Computed values

| crystal | case | method | remark | result |
|---|---|---|---|---|
| OH-covered a-SiO2 with 4.1 OH nm⁻² | reaction O-H* + (O)2Sn(NMe2)2* → (O)3Sn(NMe2)* + HNMe2 (later ligand exchange; following O-H* + Sn(NMe2)4 → O-Sn(NMe2)3* + HNMe2 and then O-H* + O-Sn(NMe2)3* → (O)2Sn(NMe2)2* + HNMe2; the grafted Sn is bonded to two O of the surface), lateral cell area of 1.45 nm² | HSE06-D3(BJ)//r2SCAN+rVV10 | r2SCAN+rVV10 missed its lab check on barriers; may be largely strain; one patch of a glass that a learned potential made | forward reaction barrier, Ea,fwd 0.38 eV; reverse reaction barrier relative to the adsorbed product state 1.12 eV; energetic span of the reaction path, desorption included (largest rise from any state to a later one) 1.40 eV |
| Si(111):H (1 H per top Si) | etch step (*Si)GeH2Cl → *SiH + GeHCl(g) (GeHCl leaving), 1.15 nm² slab model | HSE06-D3(BJ)//r2SCAN+rVV10 with a CCSD(T) cluster correction | r2SCAN+rVV10 missed its lab check on barriers; a lower path may exist; the products lie above the transition state; the saddle covers only part of the step | kinetic barrier 1.60 eV; overall reaction barrier, taken as the greatest climb from any state to a later one on the energy profile including desorption 1.67 eV |
| β-Si3N4(0001) (NH2: 6.0 nm⁻², NH: 6.0 nm⁻²) | etch step (*N)2(*NH)SiF + HF(g) + H2O(g) → (*N)2SiF2···*NH2 + H2O(g) (HF adding across the Si-N back bond (to *NH), with H2O as the proton's relay; biaxially strained by +4%), 1.62 nm² slab model | HSE06-D3(BJ)//r2SCAN+rVV10 | r2SCAN+rVV10 missed its lab check on barriers; the saddle covers only part of the step | activation energy Ea with respect to the adsorbed reactant state 1.25 eV; ΔE‡ measured from the separated reactants 0.08 eV; activation energy of the reverse reaction starting from the adsorbed products 0.56 eV; overall reaction barrier, taken as the greatest climb from any state to a later one on the energy profile including desorption 1.27 eV |
| clean Ge(001)-(2×1) | reaction BH3(g) → BH2* + H* (dissociative adsorption; BH2 goes to the Ge atom and H to the Si atom) at the two atoms of one dimer (bare Ge and bare Si), lateral cell area of 2.56 nm² | rev-vdW-DF2//r2SCAN+rVV10 | r2SCAN+rVV10 missed its lab check on barriers | energy barrier measured from the adsorbed state 0.14 eV; apparent barrier referenced to separated reactants -1.35 eV |